DFT results

CaDySi [Pnma], (100) surface | r2SCAN meta-GGA | specific surface energy: 0.87 J m⁻²